Simulation summary

Task: estimate the PBEsol+SOC result for tetragonal Co$_2$PtSc [P4/mmm] (at 10 GPa).
Answer: theoretical band gap 0.00 eV

Q: What does DFT (PBEsol) give for tetragonal digallium pentatelluride (Ga$_2$Te$_5$) [I4/m] (+2.4% strain along [001], no Poisson relaxation) (remark: doubtful)?
A: The static dielectric constant is 25.0.

Task: estimate the hybrid DFT (HSE06) result for LiRb₂Cs₃Sb₂ [R3̄m].
Answer: theoretical band gap 1.40 eV

Task: estimate the DFT (PBEsol) result for rhombohedral BiBr$_6$KNa$_2$ [R3].
Answer: electron effective mass 1.26 m_e

Q: What does MS-PBEl give for hexagonal As$_2$SiTi$_3$Zr$_3$ [P$\bar{6}$2m]?
A: The theoretical band gap is 0.00 eV.

Q: What does DFT (r2SCAN) give for monoclinic MoPt$_2$S$_6$ [C2/m]?
A: The magnetic moment is 0.22 μB/atom.

Q: What does rVV10 give for WMoSe4 [Cm] (at 4 GPa)?
A: The volume is 19.9 Å³/atom.

Q: What does DFT (r2SCAN) give for tetragonal Cu$_4$ScY$_3$ [P4/mmm]?
A: The volume is 19.8 Å³/atom.